Simulation summary

crystal  case  theory  remark  result
bare Ge(111), with adatoms and rest atoms (2×2)  etch step SF4(g) → F (on 1 Ge) + SF3 (on 1 Ge) (SF4 breaking its S-F bond), 1.66 nm² cell  r2SCAN+rVV10  -  change in the slab's outward dipole per simulation cell on going from the unreacted surface to the saddle point -0.44 e Å; Hirshfeld charge at the saddle point on the Ge atom taking part in the reaction -0.04 e; Hirshfeld charge at the saddle point on the S atom taking part in the reaction 0.45 e; Hirshfeld charge at the saddle point on the F atom taking part in the reaction -0.24 e; Δμ$_{z}$ per cell (surface with adsorbed products − initial surface, z pointing out of the surface) -0.48 e Å
single-silanol-terminated (101) surface of α-cristobalite SiO$_{2}$ with a hydroxyl density of 4.9 nm⁻²  etch step (*O)3SiF + HF(g) → (*O)2SiF2 + *OH (HF breaking the Si-O back bond; biaxially strained by +4%), 1.76 nm² cell  r2SCAN+rVV10  -  Δμ$_{z}$ per cell (surface with adsorbed products − initial surface, z pointing out of the surface) 0.04 e Å
(100)-oriented Si$_{0.5}$Ge$_{0.5}$ with a 2×1 surface whose dimer atoms each carry one Cl  etch step (*GeCl)(*Si)2SiCl + Cl2(g) → (*Si)2SiCl2 + *GeCl2 (Cl2 breaking the Si-Ge dimer bond), at the Si that starts bonded to Cl at 2.05, Si at 2.34, Si at 2.36 and Ge at 2.47 Å, whose 2.47 Å bond breaks, 1.22 nm² cell  r2SCAN+rVV10  a state is metallic, and so sensitive to the k-mesh; one random arrangement of the alloy  change in the slab's outward dipole per simulation cell on going from the unreacted surface to the saddle point -0.15 e Å; Hirshfeld charge at the saddle point on the Ge atom taking part in the reaction 0.11 e; Hirshfeld charge at the saddle point on the Si atom taking part in the reaction 0.11 e
non-crystalline Si$_{2}$N$_{2}$O with functional groups at areal densities of 1.7 nm⁻² (NH$_{2}$), 3.4 nm⁻² (OH) and 3.4 nm⁻² (NH)  etch step (*NH)2(*O)Si(OH) + HCl(g) → (*NH)2SiCl(OH) + *OH (HCl breaking the Si-O back bond), at the Si that starts bonded to O at 1.62, O at 1.66, N at 1.70 and N at 1.73 Å, whose 1.66 Å bond breaks, 1.18 nm² cell  r2SCAN+rVV10  its edge-sharing tetrahedra may be unusually reactive; one patch of a glass that a learned potential made; one site of one small amorphous model; the surface is metastable, as it has a lower form  Δμ$_{z}$ per cell (surface with adsorbed products − initial surface, z pointing out of the surface) 0.04 e Å
Cl-terminated Si(100)-(2×1) (one Cl per dimer atom)  etch step (*Si)2(*SiCl)Si• + PF5(g) → (*Si)2(*SiCl)SiF + PF4(g) (the dangling bond taking F from PF5), 1.18 nm² cell  r2SCAN+rVV10  -  change in the slab's outward dipole per simulation cell on going from the unreacted surface to the saddle point 0.03 e Å; Hirshfeld charge at the saddle point on the Si atom taking part in the reaction 0.10 e; Hirshfeld charge at the saddle point on the P atom taking part in the reaction 0.58 e; Hirshfeld charge at the saddle point on the F atom taking part in the reaction -0.13 e; change in outward dipole moment per cell after the reaction step and removal of any gaseous product, relative to the surface before the step -0.07 e Å